strained cells' stresses (r2SCAN) run on MgZn4Te5 (P3m1) finished: P-wave modulus (AMSET input) = 75 GPa
strained cells' stresses (r2SCAN) run on Cu2CdSiSeS3 (Pmn21), temperature: 600, bands: hse06, carriers: electrons, doping: 19 finished: P-wave modulus (AMSET input) = 116 GPa
strained cells' stresses (r2SCAN) run on beta-LiGaO2 finished: P-wave modulus (AMSET input) = 163 GPa
strained cells' stresses (r2SCAN+rVV10) run on AgZn2AlSe4 (I-42m) finished: P-wave modulus (AMSET input) = 97 GPa
strained cells' stresses (r2SCAN) run on Sr3P4 (Fdd2), temperature: 900, bands: hse06, carriers: holes, doping: 19 finished: P-wave modulus (AMSET input) = 84 GPa
strained cells' stresses (r2SCAN) run on Cu2CdSiSe4 (I-42m), temperature: 300, bands: hse06, carriers: holes, doping: 19 finished: P-wave modulus (AMSET input) = 102 GPa
strained cells' stresses (r2SCAN+rVV10) run on InSbSe3 (P21/m) finished: P-wave modulus (AMSET input) = 65 GPa
strained cells' stresses (r2SCAN+U) run on TiGe2O6 (P42/mnm), temperature: 900, bands: hse06, carriers: holes, doping: 19 finished: P-wave modulus (AMSET input) = 429 GPa
strained cells' stresses (r2SCAN+rVV10) run on zinc-blende InP (F-43m) finished: P-wave modulus (AMSET input) = 116 GPa
strained cells' stresses (r2SCAN) run on Tl2Cu2SnTe4 (Fmm2) finished: P-wave modulus (AMSET input) = 50 GPa
strained cells' stresses (r2SCAN+rVV10) run on SrSc2S4 (Pnma) finished: P-wave modulus (AMSET input) = 137 GPa
strained cells' stresses (r2SCAN+rVV10) run on chalcopyrite CuAlTe2, temperature: 600, bands: hse06, carriers: holes, doping: 19 finished: P-wave modulus (AMSET input) = 95 GPa
strained cells' stresses (r2SCAN) run on SrCaSn (Pnma), temperature: 300, bands: hse06, carriers: electrons, doping: 19 finished: P-wave modulus (AMSET input) = 61 GPa
strained cells' stresses (r2SCAN+U) run on CuTaO3 (C2/m), temperature: 300, bands: hse06, carriers: electrons, doping: 19 finished: P-wave modulus (AMSET input) = 104 GPa
strained cells' stresses (r2SCAN) run on ordered Mg0.8Zn0.2Se (P21), temperature: 900, bands: hse06, carriers: electrons, doping: 19 finished: P-wave modulus (AMSET input) = 77 GPa
strained cells' stresses (r2SCAN+rVV10) run on NaSrAs (P-62m) finished: P-wave modulus (AMSET input) = 79 GPa
strained cells' stresses (r2SCAN+rVV10) run on Sc2GeTe4 (R-3m), temperature: 600, bands: hse06, carriers: holes, doping: 19 finished: P-wave modulus (AMSET input) = 62 GPa
strained cells' stresses (r2SCAN+rVV10) run on Sr3P2 (I-42d) finished: P-wave modulus (AMSET input) = 70 GPa
r2SCAN run on CuAu-ordered Ga0.5Al0.5N, temperature: 300, carriers: electrons, doping: 19 finished: P-wave modulus (AMSET input) = 366 GPa
strained cells' stresses (r2SCAN) run on Zn2SeS (P-4m2) finished: P-wave modulus (AMSET input) = 115 GPa
strained cells' stresses (r2SCAN) run on Hg2BeTe3 (Cmc21) finished: P-wave modulus (AMSET input) = 72 GPa
strained cells' stresses (r2SCAN) run on Mg2ZnO3 (Immm), temperature: 300, bands: hse06, carriers: electrons, doping: 19 finished: P-wave modulus (AMSET input) = 328 GPa
strained cells' stresses (r2SCAN) run on CaIn2O4 (Fd-3m) finished: P-wave modulus (AMSET input) = 191 GPa
strained cells' stresses (r2SCAN) run on rhombohedral Lu6MoO12 (R-3), temperature: 900, bands: hse06, carriers: electrons, doping: 19 finished: P-wave modulus (AMSET input) = 261 GPa